First-principles data

1. silicon dangling bond back-bonded to three silicon atoms near the interface of SiO2 with Si(001) (model #3), 0.8 Å into the Si from interface 2, total charge 0, reaction: Si• + H2O → Si-OH + H: RPBE (remark: one path at one site in one model; the bonds that change differ from those named; the released atom ends up bonded, not free; an end point may not be fully relaxed; the reactants have a lower arrangement; not checked against measurements) initial-state energy on the reaction path, measured from the bare neutral dangling bond and isolated H2O 0.43 eV